Simulation summary

According to r2SCAN, an O atom (bonded to 3 Ga and 1 Zn; 3.18 Å from the defect) at interstitial H (charge -1; as a hydroxyl; nearest metals Ga at 2.4 Å, Ga at 2.5 Å, Ga at 2.6 Å, Ga at 2.8 Å and Zn at 3.0 Å) in a-GaZnO (Ga:Zn = 2:1) (remark: such values missed their lab check; a learned potential made the glass; metals trap two of the electrons; includes a lasting rearrangement of the glass) has a nuclear quadrupole coupling constant C_Q of ¹⁷O of 2.60 MHz and an asymmetry parameter η of the electric field gradient tensor of 0.71.
According to HSE06, the Si-Be pair (SiAl–BeAl) in wurtzite AlN (most stable geometry for each charge state) (remark: its two charges lie on unlike sites or axes; not checked against measurements) has an E(+/0) - E_VBM of 0.45 eV, a pressure derivative of the (+1/0) level position above the valence-band maximum of -17 meV/GPa and a pressure derivative of the (+1/0) level depth below the conduction-band minimum of 61 meV/GPa.